InGaZnO4 (amorphous), O atom (bonded to 2 Ga and 1 Zn at 1.85 to 2.11 Å), non-defective cell, melt-quench realization 3 | LAK on r2SCAN geometries (remark: such values missed their lab check; a learned potential made the glass) | quadrupole coupling C_Q of ¹⁷O 4.68 MHz